PBEsol predicts that Si substituting for C in Ti4AuZnC2 (P-6m2) (1 in 8) has a density of states within about 0.4 eV of the Fermi level of 0.723 states/eV per atom.
BEEF-vdW gives a neutral vacant palladium site (site 2 of 5) in tetragonal ScPd₁₄Au (P4/mmm, no. 123) (32-atom cell) a density of states within about 0.4 eV of the Fermi level of 1.282 states/eV per atom.
r2SCAN+rVV10 gives orthorhombic Pt₂CuAl (Pmmm, no. 47) a density of states within about 0.4 eV of the Fermi level of 0.234 states/eV per atom.
WC predicts that trigonal Pb₇Ga₂ (P-31m, no. 162) has a density of states within about 0.4 eV of the Fermi level of 0.488 states/eV per atom.
HSE06 gives hexagonal ScNi₆P₄ (P-6m2, no. 187) a density of states within about 0.4 eV of the Fermi level of 0.303 states/eV per atom.
GAM gives a neutral vacant copper site (site 2 of 3) in orthorhombic dicopper trioxide (Cmmm, no. 65) (30-atom cell) a density of states within about 0.4 eV of the Fermi level of 0.595 states/eV per atom, a spin polarisation near the Fermi level of -2.94 %, a net spin moment of the cell of 8.051 μB and a largest spin moment on one atom of 0.625 μB.
rVV10 predicts that a gallium-for-vanadium substitution in trigonal MoVSe₄ (P-3m1, no. 164) (1 in 6) has a density of states within about 0.4 eV of the Fermi level of 0.356 states/eV per atom, a spin polarisation near the Fermi level of 10.01 %, a net spin moment of the cell of 4.575 μB and a largest spin moment on one atom of 0.963 μB.
r2SCAN+SOC predicts that tetragonal TiRu₂Pt₂Al₃ (P4mm, no. 99) has a density of states within about 0.4 eV of the Fermi level of 0.305 states/eV per atom.
optB88-vdW predicts that Ge substituting for As in InB2P2As (P3m1) (1 in 4) has a density of states within about 0.4 eV of the Fermi level of 0.104 states/eV per atom.
r²SCAN gives a neutral vacant titanium site in tetragonal TiIn₃ (I4/mmm, no. 139) (36-atom cell) a density of states within about 0.4 eV of the Fermi level of 0.507 states/eV per atom.
SOGGA predicts that a neutral Ba interstitial in BaPd3Ga4 (P4/mmm) (32-atom cell) has a density of states within about 0.4 eV of the Fermi level of 0.469 states/eV per atom.
BLYP predicts that orthorhombic RuCo₂NiRh₂Al₆ (Pmm2, no. 25) has a density of states within about 0.4 eV of the Fermi level of 0.356 states/eV per atom.